First-principles data

When MgAg2Ga3 (space group Cmmm, orthorhombic) is calculated with DFT (r2SCAN), the colour CIELAB (L*) is 93, the colour CIELAB (a*) is 1, the colour CIELAB (b*) is 5 and the colour CIELAB (C*) is 5.
When La2Pd2Ga (space group Immm, orthorhombic) is calculated with DFT (r2SCAN), the colour CIELAB (L*) is 78, the colour CIELAB (a*) is -1, the colour CIELAB (b*) is 12 and the colour CIELAB (C*) is 12.